First-principles data

Within HSE06 on r2SCAN geometries, a Ga atom (bonded to 4 O; 3.45 Å from the defect) at an O vacancy holding one H (charge -1; as H on metal; the missing O was bonded to 2 In, 1 Ga and 1 Zn; nearest metals Zn at 2.0 Å, In at 2.2 Å, In at 2.3 Å, Ga at 2.5 Å and Ga at 3.3 Å) in a-In–Ga–Zn–O with cation ratio In:Ga:Zn = 4:1:1 (remark: such values missed their lab check; a learned potential made the glass; it may ionize in a larger cell; metals trap two of the electrons, and in HSE06 such forms are almost never as stable as charge +1) is found to have a nuclear quadrupole coupling constant C_Q of ⁷¹Ga of 14.4 MHz. Within ωB97X-D3(BJ), the transition state of the gas-phase silylation Ru(CH2CHCH2)2(cod) + Si2H6 → Ru(CH2CHCH2)(SiH3)(cod) + SiH3CH2CHCH2 (singlet path; cod: 1,5-cyclooctadiene) is found to have an imaginary-mode wavenumber (magnitude) of 112 cm⁻¹, an internuclear distance R(Ru–Si) of the additional bond between the two reactant fragments of 3.11 Å, a bond order (Mayer) of the additional Ru···Si bonding interaction between the reactants of 0.13 and a Hirshfeld group charge Q of the atoms originating from the first reactant of 0.14 e.